Calculated properties

[r2SCAN] Rb2LaInTe4 (space group P2/m) (remark: doubtful): CBM effective mass = 0.16 mₑ
[rev-vdW-DF2] In2Al2STe3 (space group P3m1): CBM effective mass = 0.12 mₑ
[HSE06+D3(BJ)] C14H8Se2 (space group P21/c): CBM effective mass = 2.00 mₑ
[r²SCAN+D3(BJ)] C10H10O2S2 (space group C2/c, #15), -0.75% biaxial strain in the (010) plane: CBM effective mass = 2.44 mₑ
[LDA] BAlN2 (space group Pca21): CBM effective mass = 0.65 mₑ
[PBEsol] Ge2SnSiO8 (space group Imm2): CBM effective mass = 0.25 mₑ
[vdW-DF2] magnesium yttrium oxide (Mg2Y2O5) (space group P6_3/mmc, #194), on the lattice of Mg2Sc2O5: CBM effective mass = 0.57 mₑ
[HSE06] Ge2Sn3ZnO6 (space group P4mm), at 0.5 GPa: CBM effective mass = 0.36 mₑ
[LDA] PbMg2ZnTe4 (space group Pmm2): CBM effective mass = 0.50 mₑ
[PBEsol] BaSr2MgAs2O (space group I4mm, #107): CBM effective mass = 0.14 mₑ
[r2SCAN] zinc niobium vanadium oxide (ZnNbVO6) (space group Cm, #8), +2% uniaxial strain along [100] (remark: doubtful): CBM effective mass = 2.36 mₑ
[WC] Pb3Cd2S3Te2 (space group R3m): CBM effective mass = 0.20 mₑ
[TASK] indium gallium aluminum arsenide (In4Ga3AlAs8) (space group P-4m2, #115): CBM effective mass = 0.07 mₑ
[HSE06] strontium silver selenide (SrAg2Se2) (space group C2/c, #15): CBM effective mass = 0.21 mₑ
[PBEsol] Na2SeS (space group P6_3mc, #186), +1.6% biaxial strain in the (10-10) plane: CBM effective mass = 0.32 mₑ
[rSCAN] wurtzite CdTe (space group P63mc), +3.6% shear strain between [11-20] and [1-100]: CBM effective mass = 0.09 mₑ [measured: unstrained CdTe (zincblende, F-43m): electron mass 0.11 m_e (300 K)]